DFT results

Crystal	Case	Functional	Remark	log10 k_des(200 °C) in s⁻¹	log10 k_des(300 °C) in s⁻¹	log10 k_des(400 °C) in s⁻¹
CH3C(CH2)CH3 on Al-terminated Ni2Al3(10-11)	-	detailed balance with unit sticking on rev-vdW-DF2	this method missed its lab check on binding energies	2.0	4.7	6.6
Ir(C2H4)2(acac) surface species on the (100) facet of Ir	acac: acetylacetonate	detailed balance with unit sticking on optB88-vdW//rev-vdW-DF2	the same calculation in rev-vdW-DF2 missed its lab check on binding energies	-17.1	-10.6	-6.1
N2 on the (100) surface of rhodium	-	detailed balance with unit sticking on r2SCAN+rVV10//rev-vdW-DF2	the same calculation in rev-vdW-DF2 missed its lab check on binding energies	7.0	8.6	9.8